According to GGA-PBEsol, titanium zirconium tungsten nitride (TiZrWN3) (P-6, #174) has a lowest Γ-point phonon frequency excluding acoustic modes (imaginary reported as negative) of 209.6 cm^-1, a ρab (phonon-limited, 300 K) of 31.34 micro-ohm cm, a ρph(300 K) along c of 44.39 micro-ohm cm, an EPC constant λ of 0.368 and an electron MFP at room temperature of 4.782 nm. According to GGA-PBEsol, cubic BN (+2.4% uniaxial strain along [001]) has a lowest Γ-point phonon frequency excluding acoustic modes (imaginary reported as negative) of 1019 cm^-1. According to r²SCAN+rVV10, Hf2TaS3Te3 (P3m1, #156) has a lowest Γ-point phonon frequency excluding acoustic modes (imaginary reported as negative) of 17.83 cm^-1. At the r²SCAN level, NaKAuP (Ama2) shows a lowest Γ-point phonon frequency excluding acoustic modes (imaginary reported as negative) of 46.57 cm^-1. At the r²SCAN+D3(BJ)-ATM level, beryllium sulfide (BeS2) (Pa-3, #205) shows a lowest Γ-point phonon frequency excluding acoustic modes (imaginary reported as negative) of 192.8 cm^-1, a direction-averaged optical dielectric constant of 8.116, a directionally averaged long-wavelength refractive index of 2.849 and an extraordinary minus ordinary refractive index of 0.000. At the r²SCAN level, strontium nickel ruthenium germanide (SrNiRuGe2) (I-4m2, #119) shows a lowest Γ-point phonon frequency excluding acoustic modes (imaginary reported as negative) of 128.5 cm^-1. At the r²SCAN level, yttrium nickel silicide (YNi2Si2) (I4/mmm, #139) (+1% biaxial strain in the (110) plane) shows a lowest Γ-point phonon frequency excluding acoustic modes (imaginary reported as negative) of 136.3 cm^-1. According to HSE, strontium iridium arsenide (SrIr2As2) (I4/mmm, #139) has a lowest Γ-point phonon frequency excluding acoustic modes (imaginary reported as negative) of 89.24 cm^-1. According to r²SCAN, barium lanthanum zinc silicide (BaLaZn2Si2) (P-3m1, #164) has a lowest Γ-point phonon frequency excluding acoustic modes (imaginary reported as negative) of 73.50 cm^-1. According to SevenNet-l3i5 (machine-learned potential), lanthanum indium selenide (LaInSe2) (R3m, #160) has a lowest Γ-point phonon frequency excluding acoustic modes (imaginary reported as negative) of 10.17 cm^-1. At the GGA-PBEsol level, Mg2Zn3O5 (R3m) shows a lowest Γ-point phonon frequency excluding acoustic modes (imaginary reported as negative) of 57.80 cm^-1. According to GGA-PBEsol, magnesium zinc germanide (Mg3ZnGe8) (R-3m, #166) has a lowest Γ-point phonon frequency excluding acoustic modes (imaginary reported as negative) of -52.87 cm^-1.